Computed values

r2SCAN+U gives Cs3Co2F10 (space group Pm) a formation energy of -2.44 eV per atom.
HSE06 predicts that Ca₂PbF₆ (space group P6̄2m, no. 189) has a theoretical minimum direct energy gap of 6.88 eV, a calculated density of 5.38 g/cm^3 and an energy above the lowest-energy combination of other phases of 102 meV per atom.
optB86b-vdW predicts that SbCl₅·H₂O (space group P1, no. 1) has a formation energy of -0.84 eV per atom.
PBE gives Ba₅Re₂N₈ (space group P4̄, no. 81) a calculated density of 5.97 g/cm^3, an energy above the lowest-energy combination of other phases of -66 meV per atom and a cohesive energy of 5.18 eV per atom.
r2SCAN gives MgGa₂Te₄ (space group I4̄, no. 82) a magnetization M of 0.00 μB per atom.
r2SCAN predicts that Mn₂Pt₂Al (space group I4/mmm, no. 139) has a volume per atom of 14.6 Å³ per atom.
r2SCAN+rVV10 gives K₃₅F₃₉ (space group P1̄, no. 2) a magnetization M of 0.00 μB per atom.
HSE06 gives CaMgCu₂As₂ (space group P3̄m1, no. 164) a theoretical bandgap energy of 0.31 eV.
PBEsol gives CsAgCl₂ (space group Cmcm, no. 63) a calculated density of 4.53 g/cm^3.
r2SCAN+rVV10 gives Na₂RuNbO₆ (space group R3̄, no. 148) a calculated density of 4.53 g/cm^3, an energy above the lowest-energy combination of other phases of 7 meV per atom and a cohesive energy of 5.38 eV per atom.
HSE06 gives Li₆BeF₈ (space group Fm3̄m, no. 225) a magnetization M of 0.00 μB per atom.
r2SCAN+U gives NiMn2(BO3)2 (space group P21212) a formation energy of -2.19 eV per atom.
PBE predicts that W₉P (space group Pmm2, no. 25) has a formation energy of -0.05 eV per atom.
G0W0 with the Bethe-Salpeter equation (from r2SCAN) gives Cs₃TaS₄ (space group Cmc2₁, no. 36) a theoretical Eg^opt (G0W0+BSE) of 3.43 eV, a lowest direct exciton energy (G0W0+BSE) of 3.45 eV and a theoretical binding energy of the exciton associated with the optical gap of 1.31 eV.
HSE06 gives NbBO4 (space group I41/amd) a theoretical bandgap energy of 4.24 eV.
r2SCAN predicts that Sc₃MnC₄ (space group Immm, no. 71) (NM calculation) has a shear modulus of 133 GPa and a modulus of elasticity of 324 GPa.